We ran DFT-r2SCAN on KTl [R3m, #160] and found that its enthalpy of formation is -0.14 eV atom⁻¹. Measurements on KTl (Cmce) find a formation enthalpy of -13.5 kcal/mol, or -0.293 eV/atom (298 K). When ordered Ba0.5Sr0.5SiO3 [C2/c, #15] is calculated with DFT-r2SCAN, the enthalpy of formation is -3.20 eV atom⁻¹. When NaRu3IrO8 [Cm, #8] is calculated with DFT-r2SCAN, the enthalpy of formation is -1.15 eV atom⁻¹. When Li9BN4 [C2/c, #15] is calculated with DFT-r2SCAN, the enthalpy of formation is -0.63 eV atom⁻¹.